Calculated properties

## RaPuF6 (space group #166)
DFT-r2SCAN results
nearest neighbours (Pu–F): 2.16 Å
nearest neighbours (Ra–F): 2.68 Å

## RbTl2AuO2 (space group Pnnm)
r2SCAN+rVV10 results
distance to the next valence band: 0.00 eV

## TaWMo2 (space group P4/mmm)
DFT-r2SCAN results
states at the Fermi level per eV per atom of its element (Ta 5d): 0.26
states at the Fermi level per eV per atom of its element (W 5d): 0.22
states at the Fermi level per eV per atom of its element (Mo 4d): 0.44

## C14H12CoN4 (space group #15)
r2SCAN+rVV10 shifted to the HSE06 gap results
onset of direct absorption at 1 per μm: 3.78 eV
theoretical onset above band gap: 0.02 eV
onset of direct absorption at 10 per μm: 4.30 eV
direct absorption at 589 nm: 0.00 per μm
efficiency of an ideal solar cell 0.5 μm thick by direct absorption: 0.3 %